Computed values

- clean (111) facet of Cu, reaction Ru(EtCp)2 → C14H17Ru* + H* (by C-H scission; Ru(EtCp)2 = bis(ethylcyclopentadienyl)ruthenium) at a full inhibitor layer of butylamine (bound by BuNH2 → C4H10N* + ½ H2; 6.1 per nm²), 1.48 nm² periodic slab model: r2SCAN+rVV10 (remark: not checked against measurements; a surface atom is drawn up, over an unknown barrier; an inhibitor lifts off the surface, over an unknown barrier; from a constrained structure, not a true saddle; includes a rearrangement of the surface) apparent activation energy relative to the separated reactants 2.97 eV, activation barrier from the adsorbed state 3.39 eV, increase in TS energy caused by the inhibitor, relative to the uninhibited surface, each at its best site 3.02 eV
- non-crystalline Al2O3 with 7.2 surface OH groups per square nanometer, reaction O-[C4H12NSi]* + MoCl5 → O-MoCl4* + [C4H12NSi]Cl at a full inhibitor layer of bis(dimethylamino)dimethylsilane (bound by SiMe2(NMe2)2 + H* → SiC4H12N* + C2H7N; 1.8 per nm²), less one molecule per cell,, 1.11 nm² periodic slab model: r2SCAN+rVV10 (remark: not checked against measurements; an unconfirmed saddle; one patch of a glass that a learned potential made; other bonds change too; the slab has a lower form) apparent activation energy relative to the separated reactants -0.87 eV, activation barrier from the adsorbed state 0.84 eV
- amorphous Si3N4 with 4.3 NH2 and 4.3 NH per nm², reaction [C5H7O2]* + Hf(NMe2)4 → NMe2* + [C5H7O2]Hf(NMe2)3 (Hf(NMe2)4 = tetrakis(dimethylamido)hafnium) at a full inhibitor layer of acetylacetone (enol) (bound by Hacac + NH2* → C5H7O2* + NH3; 3.4 per nm²), less one molecule per cell,, 1.16 nm² cell: ωB97M-V//r2SCAN+rVV10 (remark: not checked against measurements; from a constrained structure, not a true saddle; its edge-sharing tetrahedra may be unusually reactive; one patch of a glass that a learned potential made; the slab has a lower form) apparent activation energy relative to the separated reactants 2.80 eV, activation barrier from the adsorbed state 3.91 eV
- amorphous SiO2 with 4.1 OH per nm², reaction O-H* + MoO2Cl2 → O-MoO2Cl* + HCl at a full inhibitor layer of 1,2,4-triazole (bound by triazole + OH* → C2H2N3* + H2O; 3.4 per nm²), 1.45 nm² cell: r2SCAN+rVV10 (remark: not checked against measurements; one patch of a glass that a learned potential made; the slab has a lower form) apparent activation energy relative to the separated reactants 1.42 eV, activation barrier from the adsorbed state 2.51 eV, reaction energy from the separated reactants to the adsorbed products 1.08 eV, net reaction energy with reactants and products at infinite separation 0.76 eV
- clean (0001) facet of Ru, reaction Ru(EtCp)(dmpd) → C14H19Ru* + H* (by C-H scission; Ru(EtCp)(dmpd) = (2,4-dimethylpentadienyl)(ethylcyclopentadienyl)ruthenium) at a full inhibitor layer of butanal (bound by butanal → C4H7O* + ½ H2; 3.8 per nm²), less one molecule per cell,, 1.57 nm² periodic slab model: rev-vdW-DF2//r2SCAN+rVV10 (remark: not checked against measurements) apparent activation energy relative to the separated reactants 0.05 eV, activation barrier from the adsorbed state 0.66 eV, increase in TS energy caused by the inhibitor, relative to the uninhibited surface, each at its best site 1.22 eV, reaction energy from the separated reactants to the adsorbed products -0.71 eV
- non-crystalline HfO2 with 6.7 surface OH groups per square nanometer, reaction O-H* + HfCp(NMe2)3 → O-Hf(C5H5)(NMe2)2* + HNMe2 (HfCp(NMe2)3 = (cyclopentadienyl)tris(dimethylamido)hafnium) at a full inhibitor layer of iodoethane (bound by EtI → C2H5* + I*; 1.7 per nm²), 1.19 nm² periodic slab model: r2SCAN+rVV10 (remark: not checked against measurements; from a constrained structure, not a true saddle; one patch of a glass that a learned potential made) apparent activation energy relative to the separated reactants -0.27 eV, activation barrier from the adsorbed state 0.78 eV, increase in TS energy caused by the inhibitor, relative to the uninhibited surface, each at its best site 1.46 eV
- clean (110) facet of Mo, reaction MoO2Cl2 → MoO2Cl* + Cl* at a full inhibitor layer of N,N-dimethylaniline (bound by PhNMe2 → C8H10N* + ½ H2; 2.0 per nm²), 1.54 nm² periodic slab model: rev-vdW-DF2//r2SCAN+rVV10 (remark: not checked against measurements; a higher saddle may lie on the way; from a constrained structure, not a true saddle) apparent activation energy relative to the separated reactants -1.58 eV, activation barrier from the adsorbed state 1.07 eV
- bare W(110), reaction Hf(OiPr)4 → Hf(OiPr)3* + OiPr* (Hf(OiPr)4 = tetraisopropoxohafnium) at a full inhibitor layer of butanethiol (bound by BuSH → C4H9* + S* + ½ H2; 2.7 per nm²), 1.48 nm² cell: rev-vdW-DF2//r2SCAN+rVV10 (remark: not checked against measurements; an unconfirmed saddle; the inhibitors move aside, over an unknown barrier) apparent activation energy relative to the separated reactants 0.37 eV, increase in TS energy caused by the inhibitor, relative to the uninhibited surface, each at its best site 3.27 eV